DFT results

α-cristobalite SiO₂(101) slab bearing 4.9 single silanols (≡Si-OH) per square nanometer of surface, band of the antisymmetric Si-C stretch of CH3 bonded to Si (mixed with the motion of the slab's own bonds; rock of CH3 bonded to Si; 2 modes per cell) at the reacting site before the step O-SiMe3* + AlMe3 → O-AlMe2* + SiMe4 (earlier: SiMe3(NMe2) binds at O-H and loses NMe2 as HNMe2), cell covering 1.6 square nanometres; r²SCAN+rVV10 (remark: such values missed their lab check in r2SCAN+rVV10; less sure, as it couples to atoms that were held); harmonic vibrational frequency (intensity-weighted average): 690 cm-1; harmonic wavenumber after deuteration (H → D): 589 cm-1